MnBi2Te4, nanosheet, biaxial in-plane strain ε = +1% by RPBE -> net magnetic moment μ 0.71 μB per atom
Sr2RuNbO6 (P4/mmm) by PBE -> atomic volume 13.0 A^3/atom
PdCoNi6 (P4/mmm, No. 123) by WC -> density of states within about 0.2 eV of the Fermi energy 1.355 states/eV per atom, spin polarization around the Fermi energy -73.87 %, largest on-site spin moment 1.803 μB
Hf2ZrTiN4 (P2/m, No. 10), +2% equibiaxial strain in (001) by LAK -> computed VBM–CBM gap 0.00 eV
CaPbPt3O8 (R3m, No. 160), +3% [11-20] uniaxial strain, lateral dimensions fixed by LDA -> computed minimum direct band gap 0.499 eV
rocksalt LaAs (Fm-3m, No. 225), -3% equibiaxial strain in (001), other strain components zero by PBEsol -> lowest q = 0 optical phonon frequency ν_opt (minus sign if imaginary) 112.6 cm^-1
GeSi3 (Pmc21), +2.25% shear strain between [001] and [100] by PBEsol -> energy relative to the unstrained structure 1.497 meV per atom, shear stress τ 1.032 GPa
delafossite LuAgO2 by PBE -> atomic volume 16.1 A^3/atom
AuCoIn2Sn6 (C2) by PBE -> atomic volume 24.8 A^3/atom
Ta2Al3C4 (P63/mmc, No. 194), +1% equibiaxial strain in (11-20) by r2SCAN -> atomic volume 11.3 A^3/atom
WMo (Cmmm) by r2SCAN (remark: doubtful: it includes the strain energy of another functional's geometry) -> formation energy from the elements 0.01 eV/atom
PbBi (P4/mmm, No. 123), -3% equibiaxial strain in (110) by PET-OMAD-S (machine-learned potential) -> atomic volume 29.9 A^3/atom